Simulation summary

formula & space group & system & theory & remark & energy of substitution [eV] \\
\hline
Cu1 Pd3 Sb4 Sr2 & P$\bar{4}$m2, tetragonal & bismuth on the antimony site (site 3 of 3), site fraction 1/16 & LDA & doubtful: it includes the strain energy of another functional's geometry & 0.52 \\
Cu1 Gd1 Ge1 & P6$_{3}$/mmc, hexagonal & tin on the germanium site, site fraction 1/8 & r²SCAN & doubtful: it includes the strain energy of another functional's geometry & 0.57 \\
zinc tetraborate & Cmcm, orthorhombic & aluminum on the boron site (site 1 of 2), site fraction 1/16 & BLYP+D3 & doubtful: it includes the strain energy of another functional's geometry & -1.33 \\
wurtzite-stannite copper zinc silicon selenide & - & bismuth on the silicon site, site fraction 1/4 & LDA & doubtful: it includes the strain energy of another functional's geometry & 1.72 \\